DFT results

Crystal, Symmetry, System, Method, Result
SeO2, Pmc21, -, r2SCAN+D3(BJ), lowest zone-centre optic mode frequency (negative when imaginary) 45.87 cm^-1
TaNbAg, P4/nmm, -, SG4, mean density of states in a window of roughly ±0.2 eV centred on E_F 0.643 states/eV per atom
Fr2CsK3I6, C2/m, -, GGA-PBEsol, "speed of sound (shear waves, polycrystal) 1.114 km/s; Θ_D (elastic) 100.6 K"
CsH2I, Pmmn, biaxially strained by +2.4% in the (001) plane, MS2, strain-induced change in total energy 1.561 meV/atom; avg. in-plane stress (+ = tension) 0.331 GPa